Within PET-OMat-S (machine-learned potential), Sn$_3$CGe$_2$ in No. 156 is found to have a mean atomic volume of 25.3 Å^3/atom.
RhCo$_2$Pt$_3$ in No. 123 (under uniaxial strain of +0.5% in the [100] direction) was studied in MACE-MPA-0 (machine-learned potential), where its strain-induced change in total energy equals 0.318 meV atom⁻¹ and its applied uniaxial stress (σ > 0 for tension) equals 1.454 GPa.
InAlP$_2$ in No. 156 was studied in PET-OMAD-S (machine-learned potential), where its mean atomic volume equals 22.8 Å^3/atom.
calcium stannate in No. 221 (same cell size and shape as SrSnO$_3$) was studied in PBE, where its polycrystalline Poisson's ratio ν (Hill average) equals 0.248, its polycrystalline longitudinal elastic wave velocity v$_l$ equals 6.788 km/s, its isotropic aggregate V$_S$ equals 3.931 km/s and its Debye temperature from elastic constants equals 540.2 K. Experimentally, unstrained CaSnO3 (orthorhombic, Pnma) has a longitudinal speed of sound of 6.97 km/s (polycrystal). Experimentally, unstrained CaSnO3 (perovskite structure, Pnma) has a transverse speed of sound of 3.87 km/s (polycrystal).
Within r2SCAN, thorium monosilicide in No. 194 (under uniaxial strain of +3% in the [0001] direction) (remark: without LO-TO splitting) is found to have a maximum zone-center phonon frequency (no LO-TO splitting) of 262 cm-1.
Within PBE, Tb$_2$Ni$_5$Au$_2$Cu$_3$ in No. 47 is found to have a mean atomic volume of 15.4 Å^3/atom.
GeSi$_2$O$_6$ in No. 5 (under biaxial strain of -1.5% in the (100) plane) was studied in PET-OMat-S (machine-learned potential), where its mean atomic volume equals 13.3 Å^3/atom.
hafnium silicate in No. 65 (under biaxial strain of -3% in the (001) plane) was studied in optB88-vdW, where its lowest zone-centre optic mode frequency (negative when imaginary) equals 132.2 cm-1.